r²SCAN gives ScPdAl3 (Pnma) a size of the Pd NMR quadrupolar coupling C_Q of 46.3 MHz and a frequency of the uppermost Pd NQR line of 13.9 MHz. r²SCAN gives Ca3In2Si3O12 (Ia-3d) a size of the In NMR quadrupolar coupling C_Q of 79.9 MHz, a frequency of the uppermost In NQR line of 13.3 MHz, a silicon electric field gradient (V_zz) of -1.76 ×10²¹ V/m², a silicon electric field gradient (EFG) asymmetry parameter of 0.00, an oxygen electric field gradient (V_zz) of 6.87 ×10²¹ V/m² and an oxygen electric field gradient (EFG) asymmetry parameter of 0.53.